The band of the twist of CH2 bonded to C and Si (mixed with the rock of CH3 bonded to C; the lower in wavenumber of 2 such; one mode per cell) at the reacting site after the step O-H* + O-Si(nPr)Cl2* → (O)2Si(nPr)Cl* + HCl (earlier: Si(nPr)Cl3 binds at O-H and loses Cl as HCl) on SiO₂ (amorphous, surface OH: 4.1 nm⁻²) (slab model with a cell area of 1.5 nm²) was studied in PBEsol (remark: such values missed their lab check in r2SCAN+rVV10; one small patch, and a learned potential made the glass; the product may have lower forms), where its harmonic wavenumber equals 980 cm-1.
Within PBEsol at r2SCAN's lattice, substitutional Al on the La site adjacent to a vacancy on the O sublattice (Al_{La}–V_{O}) in A-lanthanum(III) oxide (charge +1, at a 6-fold site of O, C1 but nearly Cs symmetry, local vibrational mode: the 3rd highest of 4, mostly of atoms other than the defect's Al) (remark: its lab check passed, but had no case like this) is found to have a harmonic wavenumber of 628 cm-1.
C on O's site next to N on O's site in α-Al2O3 [R-3c] (charge +2, C1 symmetry, local vibrational mode: the 2nd highest of 2) was studied in r²SCAN (remark: its lab check passed, but had no case like this; may lie within the host's longitudinal optical band), where its harmonic wavenumber equals 899 cm-1, its harmonic LVM frequency (defect nitrogen as ¹⁵N instead of ¹⁴N) equals 886 cm-1, its harmonic vibrational wavenumber after ¹²C → ¹³C isotopic substitution of the defect's C equals 893 cm-1 and its harmonic vibrational frequency with ¹⁸O substituted for ¹⁶O at an O site 1.53 Å from the defect C atom equals 895 cm-1.
Within RPBE at r2SCAN's lattice, substitutional C on the O site adjacent to substitutional C on the O site (C_{O}–C_{O}) in ferroelectric orthorhombic hafnium dioxide (charge -1, at a 4-fold site of O, C1 symmetry, local vibrational mode: the 2nd highest of 2, an asymmetric Hf-C-Hf stretch) (remark: its lab check passed, but had no case like this; may lie within the host's longitudinal optical band) is found to have a harmonic wavenumber of 815 cm-1.